## Mg2Zn4S5Te (P3), neutral Zn vacancy (next to 3 S and 1 Te), 36-atom cell, from the pure elements
SevenNet-0 (machine-learned potential) results
defect formation energy: 2.23 eV

## orthorhombic Mg2In5Bi (Pbam), neutral missing Mg atom, 32-atom cell, from the pure elements
DFT-PBEsol results
defect formation energy: 0.40 eV

## rhombohedral TaNb4C5 (R-3m), neutral Ta antisite on the Nb site (site 1 of 2), 40-atom cell, from the pure elements
MACE-MPA-0 (machine-learned potential) results
defect formation energy: -0.18 eV

## Ge8SSe2Te5 (Pm), neutral Se-on-Te antisite (site 5 of 5), 32-atom cell, from the pure elements
PET-OMat-S (machine-learned potential) results
defect formation energy: -0.22 eV

## Nb3WVC5 (R3m), neutral Nb-on-V antisite, 40-atom cell, from the pure elements
DFT (r2SCAN) results
remark: doubtful
defect formation energy: -0.53 eV

## monoclinic Ca3Ag2Zn7 (C2/m), neutral missing Ca atom (20-fold site), 36-atom cell, from the pure elements
N12 results
remark: doubtful: it includes the strain energy of another functional's geometry
defect formation energy: 2.67 eV

## Ag3Al5 (P2/m), neutral Al vacancy (next to 3 Ag and 9 Al), 32-atom cell, Ag-rich
DFT (LDA) results
remark: doubtful: it includes the strain energy of another functional's geometry
defect formation energy: 0.87 eV

## monoclinic Pb2HfTiO6 (Cm), neutral missing Pb atom (site 1 of 2), 30-atom cell, from the pure elements
BLYP results
remark: doubtful: it includes the strain energy of another functional's geometry
defect formation energy: 4.06 eV

## Y3PtZn2 (P-3m1), neutral H interstitial, 36-atom cell, from the pure elements
r²SCAN+SOC results
remark: doubtful: it includes the strain energy of another functional's geometry
defect formation energy: -0.18 eV

## tetragonal Ru4Al3B2 (P4/mmm), neutral interstitial C, 36-atom cell, from the pure elements
N12 results
remark: doubtful: it includes the strain energy of another functional's geometry
defect formation energy: 2.83 eV

## Sn5HgSe6 (C2/m), neutral Sn vacancy (site 1 of 3), 36-atom cell, from the pure elements
hybrid DFT (HSE06) results
remark: doubtful: it includes the strain energy of another functional's geometry
defect formation energy: 0.47 eV

## cubic Ti6Rh7Al16 (Fm-3m), neutral missing Al atom (9-fold site), 29-atom cell, from the pure elements
DFT (r2SCAN) results
defect formation energy: 2.81 eV

## monoclinic ZrTiTe4 (P2/m), neutral Te antisite on the Ti site, 24-atom cell, from the pure elements
HSE06+D3(BJ) results
remark: doubtful: it includes the strain energy of another functional's geometry
defect formation energy: 2.90 eV

## hexagonal YNi3AlB (P6/mmm), neutral Ni antisite on the B site, 36-atom cell, from the pure elements
BEEF-vdW results
remark: doubtful: it includes the strain energy of another functional's geometry
defect formation energy: 2.17 eV

## rhombohedral CdS (R3m), neutral missing S atom (site 3 of 4), 32-atom cell, Cd-rich
r²SCAN+SOC results
remark: doubtful: it includes the strain energy of another functional's geometry
defect formation energy: 1.49 eV

## orthorhombic Ti2Cu3Al3 (Pmmm), neutral missing Al atom (site 2 of 3), 32-atom cell, from the pure elements
SevenNet-l3i5 (machine-learned potential) results
defect formation energy: 2.48 eV

## orthorhombic NbTi3O8 (Pmm2), neutral Nb antisite on the Ti site (site 3 of 3), 24-atom cell, from the pure elements
OFR2 results
remark: doubtful: it includes the strain energy of another functional's geometry
defect formation energy: 2.19 eV

## Ag3BrI2 (Cm), neutral O interstitial, 30-atom cell, from the pure elements
LAK results
remark: doubtful: it includes the strain energy of another functional's geometry
defect formation energy: 0.86 eV

## orthorhombic Cd8S7Se (Pmm2), neutral S antisite on the Cd site (site 5 of 6), 32-atom cell, from the pure elements
vdW-DF-cx results
remark: doubtful: it includes the strain energy of another functional's geometry
defect formation energy: 2.84 eV

## orthorhombic CoGeTe (Pbca), neutral Te antisite on the Co site, 24-atom cell, from the pure elements
MACE-MPA-0 (machine-learned potential) results
defect formation energy: 2.52 eV

## tetragonal InGaAl2P4 (P-4m2), neutral missing Al atom (site 1 of 3), 32-atom cell, from the pure elements
DFT-PBEsol results
defect formation energy: 4.89 eV

## Sn4SeTe3 (P2/c), neutral Te vacancy (site 3 of 3), 32-atom cell, from the pure elements
hybrid DFT (HSE06) results
remark: doubtful: it includes the strain energy of another functional's geometry
defect formation energy: 1.80 eV

## tetragonal Mo4Al3 (I4/mmm), neutral missing Mo atom (next to 5 Al and 9 Mo), 35-atom cell, Al-rich
DFT-PBEsol results
defect formation energy: 1.80 eV

## LaPdHg (P31m), neutral Hg-on-Pd antisite (next to 6 Hg and 3 La), 27-atom cell, from the pure elements
PET-OMat-S (machine-learned potential) results
defect formation energy: 0.92 eV

## AgCu2SbSe4 (I-42m), neutral Sb-on-Se antisite, 32-atom cell, from the pure elements
DFT (r2SCAN) results
defect formation energy: 0.91 eV

## tetragonal NbRuPt2 (P4/mmm), neutral interstitial H, 32-atom cell, from the pure elements
MACE-MPA-0 (machine-learned potential) results
defect formation energy: 0.46 eV

## tetragonal Sr2Pd4SnSb3 (P-4m2), neutral interstitial O, 30-atom cell, from the pure elements
r²SCAN+D3(BJ)-ATM results
defect formation energy: -2.20 eV

## tetragonal YRhNiB2C (I-4m2), neutral interstitial C, 30-atom cell, from the pure elements
SevenNet-0 (machine-learned potential) results
defect formation energy: 1.78 eV

## tetragonal Ti12PtIn3 (P4/mmm), neutral missing Ti atom (site 1 of 5), 32-atom cell, from the pure elements
PET-OMAD-S (machine-learned potential) results
defect formation energy: 0.98 eV

## cubic Ba4CaSn3O12 (Im-3m), neutral interstitial C, 40-atom cell, from the pure elements
OFR2 results
remark: doubtful: it includes the strain energy of another functional's geometry
defect formation energy: -4.29 eV

## CdSn5Te6 (C2/m), neutral Sn vacancy (site 2 of 3), 36-atom cell, from the pure elements
hybrid DFT (HSE06) results
remark: doubtful: it includes the strain energy of another functional's geometry
defect formation energy: 0.94 eV

## trigonal Cd4Zn4S5Te3 (P3m1), neutral missing S atom (site 1 of 5), 48-atom cell, from the pure elements
PET-OMAD-S+D3(BJ) (machine-learned potential) results
defect formation energy: 2.68 eV